Formula & System & Theory & Remark & Bader charge of W [e] & Net spin moment [μB] \\
\hline
an extra W atom in hydrogenated amorphous silicon carbonitride (SiCN:H) with 39% H & charge +3, mean over cells' lowest sites & DFT (r2SCAN) & the glass is a bond-switching model & 1.72 & 1.5 \\